Sc6MnPd5 [Immm]; DFT (r2SCAN); field gradient Vzz (Mn): -1.13 ×10²¹ V/m²; field gradient's asymmetry (Mn): 0.64; quadrupole coupling size (Mn): 8.99 MHz; highest NQR line (Mn): 2.52 MHz
RhIr3 [Pm-3m]; DFT (r2SCAN); field gradient Vzz (Rh): 0.00 ×10²¹ V/m²
Ta₅Nb₄Rh [P4/mmm, No. 123]; DFT (r2SCAN); field gradient Vzz (Rh): -11.3 ×10²¹ V/m²; field gradient's asymmetry (Rh): 0.00
CaAl₃ [Pmmn, No. 59]; DFT (r2SCAN); field gradient Vzz (Ca): -0.64 ×10²¹ V/m²; field gradient's asymmetry (Ca): 0.95; quadrupole coupling size (Ca): 0.631 MHz; highest NQR line (Ca): 0.122 MHz